| compound | system | functional | remark | vacuum level at the polarization's positive face minus that at its negative face [eV] |
|---|---|---|---|---|
| isolated slab with 8 metal-atom layers built from bulk ferroelectric Pca21 HfO<sub>2</sub> in the (101) orientation | polar axis c, with 4 H2O taken up on each face per 36 Å² cell | r²SCAN on r²SCAN+rVV10 geometries | not checked against measurements; it may have no barrier to the lower form; some molecules are loosely bound and turn easily; sensitive to the arrangement of H; only metastable | -2.25 |
| isolated slab with 6 metal-atom layers built from bulk ferroelectric Pca21 ZrO<sub>2</sub> in the (001) orientation | polar axis c, with 1 × (O replaced by NH) on each face per 27 Å² cell, faces named by its polarization as cut | HSE06 on r²SCAN+rVV10 geometries | not checked against measurements; the film left that phase as it relaxed, and what it became depends on the search; sensitive to the arrangement of H | 0.00 |